DFT results

Q: What does DFT-PBEsol give for a (001)-oriented lutetium vanadate surface (space group P2/c, no. 13) (10.1 Å film)?
A: The average nearest-neighbour interatomic distance is 1.817 Å, the separation of the film's two opposite outermost atomic planes is 9.689 Å and the min. internuclear distance is 1.689 Å.

Q: What does DFT-r2SCAN give for a (100)-oriented Ba3IrO7 surface (space group P4/mbm, no. 127) (3.9 Å film)?
A: The average nearest-neighbour interatomic distance is 2.129 Å, the separation of the film's two opposite outermost atomic planes is 2.236 Å and the min. internuclear distance is 1.847 Å.